Simulation summary

## IrRhMg4Si2 (space group P-6m2)
DFT (r2SCAN) results
ε″ (interband, 0.5 eV): 4.3
ε″ (interband, 0.75 eV): 5.2
ε″ (interband, 1 eV): 18
ε″ (interband, 1.25 eV): 16
ε″ (interband, 1.5 eV): 14
ε″ (interband, 2 eV): 12

## AlSc4N2S (space group P-6m2)
DFT (r2SCAN) results
ε″ (interband, 0.5 eV): 21
ε″ (interband, 0.75 eV): 19
ε″ (interband, 1 eV): 8.7
ε″ (interband, 1.25 eV): 17
ε″ (interband, 1.5 eV): 11
ε″ (interband, 2 eV): 10

## Al4Sr3 (space group Cmcm)
DFT (r2SCAN) results
ε″ (interband, 0.5 eV): 67
ε″ (interband, 0.75 eV): 37
ε″ (interband, 1 eV): 22
ε″ (interband, 1.25 eV): 24
ε″ (interband, 1.5 eV): 24
ε″ (interband, 2 eV): 16

## tin ditelluride (space group P2_1/m)
r2SCAN+rVV10 results
ε″ (interband, 0.5 eV): 72
ε″ (interband, 0.75 eV): 43
ε″ (interband, 1 eV): 39
ε″ (interband, 1.25 eV): 41
ε″ (interband, 1.5 eV): 31
ε″ (interband, 2 eV): 17

## Zn4Sc (space group I4/mmm)
DFT (r2SCAN) results
ε″ (interband, 0.5 eV): 76
ε″ (interband, 0.75 eV): 31
ε″ (interband, 1 eV): 25
ε″ (interband, 1.25 eV): 14
ε″ (interband, 1.5 eV): 10
ε″ (interband, 2 eV): 11

## Pt3Al (space group Pm-3m)
DFT (r2SCAN) results
ε″ (interband, 0.5 eV): 10
ε″ (interband, 0.75 eV): 17
ε″ (interband, 1 eV): 21
ε″ (interband, 1.25 eV): 26
ε″ (interband, 1.5 eV): 23
ε″ (interband, 2 eV): 39

## NbPd2Al3 (space group P4/mmm)
DFT (r2SCAN) results
ε″ (interband, 0.5 eV): 41
ε″ (interband, 0.75 eV): 35
ε″ (interband, 1 eV): 35
ε″ (interband, 1.25 eV): 30
ε″ (interband, 1.5 eV): 23
ε″ (interband, 2 eV): 21

## MgGa6Al (space group P4/mmm)
DFT (r2SCAN) results
ε″ (interband, 3 eV): 15
ε″ (interband, 5 eV): 3.3